When a sheet of iron phosphorus trisulfide is calculated with RPBE (remark: doubtful: it includes the strain energy of another functional's geometry), the formation energy from the elements is -0.16 eV/atom. We ran MACE-MPA-0 (machine-learned potential) on ordered Mg0.75Cd0.25O [Pm-3m] and found that its average volume per atom is 11.0 Å3/atom. When a neutral As antisite on the In site (site 1 of 4) in ordered InP0.125As0.875 [R3] (32-atom cell, from the pure elements) is calculated with GGA-PBE, the formation enthalpy is 0.95 eV. When a neutral N vacancy (site 1 of 2) in Al5N2P2As [R3m] (30-atom cell, from the pure elements) is calculated with PET-OMat-S (machine-learned potential), the formation enthalpy is 3.16 eV. We ran GGA-PBEsol on Ge2PdPt(100) surface [Pmn2_1] (3.7 Å film) and found that its nearest-neighbor distance averaged over all atoms is 2.513 Å, its film thickness measured between the outermost atomic centers is 2.773 Å and its shortest interatomic distance is 2.513 Å. When a sheet of Ge3H (with F for the outermost H) is calculated with GGA-PBEsol, the computed band-gap energy is 0.17 eV. When ordered AlP0.2As0.6Sb0.2(010) surface [Imm2] (4.1 Å film) is calculated with GGA-PBE, the electron affinity (EA) is 3.66 eV. When a neutral Al vacancy (site 2 of 3) in GaAlN2 [P3m1] (48-atom cell) is calculated with PBE+D3(BJ), the computed largest spacing between adjacent energy levels near the Fermi level is 1.009 eV and the computed gap between the highest occupied and lowest unoccupied levels is 0.308 eV. When scandium aluminate(11-20) surface [R3c] (5.1 Å film) is calculated with LDA, the electron affinity (EA) is 3.09 eV. When AsNRu(100) surface [Pmn2_1] (7.1 Å film) is calculated with GGA-PBEsol, the work function is 4.47 eV. When majindeite (Mg2Mo3O8) is calculated with LDA (remark: doubtful: the average over energy may be far from the value at the Fermi level itself, and can even change the other way), the average DOS within approximately ±0.4 eV of the Fermi level is 0.075 states/eV per atom. When CrNaSe2(11-20) surface [R-3m] (3.7 Å film) is calculated with LDA, the work function is 4.19 eV.